Simulation summary

HSE06 on r2SCAN geometries run on glassy InGaZnO4, O atom (bonded to 3 In and 1 Zn; 3.62 Å from the defect) at an O vacancy (charge 0; the missing O was bonded to 1 In and 3 Zn; nearest metals In at 1.5 Å, Zn at 2.0 Å, Zn at 2.1 Å, Zn at 2.2 Å and Ga at 3.9 Å) (remark: such values missed their lab check; a learned potential made the glass) finished: ¹⁷O quadrupolar coupling constant C_Q = -2.16 MHz